DFT results

ruthenium metal (Ru) in P6₃/mmc, #194, H-S pair (interstitial H and S on Ru's site), 96-site supercell, pair separation 4.29 Å, 1 common host neighbor, H coordinated by 6 Ru by r2SCAN meta-GGA (remark: not checked against measurements) → binding energy of the complex (positive if association is favoured) -0.003 eV